Simulation summary

- the aqueous conversion of [SnF2(H2O)] (trigonal pyramidal, singlet) to [SnF2(H2O)2] (seesaw, singlet), balanced by liquid water: ωB97M-V/SMD//B3LYP-D4 with 12 explicit outer waters and a learned potential's vibrations (remark: not checked against measurements; unsure by about 10 kJ/mol) standard Gibbs energy change at 25 °C 19.0 kJ/mol
- the aqueous conversion of [Ca(C4H4O6)(H2O)5] (dodecahedral, singlet, ligand bound by 2 alcohol OH and 1 carboxyl O, protonated at coordinated alcohol O ×2) to [Ca(C4H4O6)(H2O)6] (square antiprismatic, singlet, ligand bound by 1 alcohol OH and 1 carboxyl O, protonated at alcohol O and coordinated alcohol O), balanced by liquid water; ligand, in any protonation state: L-tartrate: ωB97M-V/SMD//B3LYP-D4 with 12 explicit outer waters and a learned potential's vibrations (remark: not checked against measurements; unsure by about 10 kJ/mol) standard Gibbs energy change at 25 °C 20.0 kJ/mol
- aqueous conversion of [Zr(NH2O)(OH)(H2O)5]²⁺ (distorted dodecahedral, singlet, ligand bound by 1 O on N and 1 amine N) to [Zr(NH2O)(OH)(H2O)4]²⁺ (pentagonal bipyramidal, singlet, ligand bound by 1 O on N and 1 amine N), balanced by liquid water; ligand, in any protonation state: hydroxylamine: LC-ωPBE-D3(BJ)/SMD//B3LYP-D4 with no outer waters (remark: not checked against measurements) standard Gibbs energy change at 25 °C -12.5 kJ/mol
- aqueous conversion of [In(C2H2O2S)(H2O)4]⁺ (octahedral, singlet, ligand bound by 1 carboxyl O and 1 thiol S) to [In(C2H2O2S)(H2O)5]⁺ (capped trigonal prismatic, singlet, ligand bound by 1 carboxyl O and 1 thiol S), balanced by liquid water; ligand, in any protonation state: thioglycolate: ωB97M-V/SMD//B3LYP-D4 with 12 explicit outer waters and a learned potential's vibrations (remark: not checked against measurements; unsure by about 10 kJ/mol) standard Gibbs energy change at 25 °C 21.0 kJ/mol